{"formula": "WZr3HfC5", "sg": "#160", "case": "niobium substituting for hafnium, sublattice concentration 1/4", "xc": "optPBE-vdW", "remark": "doubtful: it includes the strain energy of another functional's geometry", "substitution energy [eV]": 0.81}
{"formula": "K2VBr6", "sg": "Fm-3m", "case": "(111) surface, 11.7 Å film", "xc": "r2SCAN meta-GGA", "surface formation energy [J/m^2]": 0.06}
{"formula": "Rb2SnTe5", "sg": "Fmmm", "case": "I substituting for Te (6-fold site), 1 in 20", "xc": "r2SCAN meta-GGA", "remark": "doubtful: the k-mesh, or the interpolation on it, may be too coarse", "lattice constant a [Å]": 12.24, "b [Å]": 12.74}
{"formula": "MgZn2Cd3S2Se4", "sg": "Cm", "xc": "HSE06 hybrid DFT", "formation energy referenced to the Cm phases of MgZn5S2Se4 and MgCd5S2Se4 [meV/atom]": 1.844}
{"formula": "ZnSr2PAs", "sg": "#11", "xc": "PET-MAD-S 1.6 (machine-learned potential)", "remark": "without LO-TO splitting", "ω_max(Γ) [cm-1]": 367}
{"formula": "Co5RuTa2", "sg": "#65", "case": "nickel substituting for ruthenium, sublattice concentration 1/4", "xc": "HSE12s", "average DOS within approximately ±0.4 eV of the Fermi level [states/eV per atom]": 0.271}
{"formula": "Zn3Fe4", "sg": "#139", "xc": "BEEF-vdW", "magnetic moment per atom [μ_B/atom]": 1.19}
{"formula": "ZnNiAs", "sg": "#216", "case": "magnesium substituting for zinc, sublattice concentration 1/8", "xc": "DFT-LDA", "average DOS within approximately ±0.4 eV of the Fermi level [states/eV per atom]": 0.427}
{"formula": "InGa2AlP4", "sg": "P3m1", "xc": "r2SCAN meta-GGA", "heat of formation [eV atom⁻¹]": -0.51}
{"formula": "AsSeCl", "sg": "#11", "xc": "HSE06+D3", "remark": "doubtful: two programs disagree under rev-vdW-DF2", "lattice constant a [Å]": 6.254}
{"formula": "Sr3CaIrO6", "sg": "R-3c", "case": "N substituting for O, 1 in 24", "xc": "vdW-DF-cx", "remark": "doubtful: it includes the strain energy of another functional's geometry", "substitution energy [eV]": 3.55}
{"formula": "PdPt5Ge3", "sg": "Amm2", "xc": "r2SCAN+SOC", "heat of formation [eV atom⁻¹]": -0.36}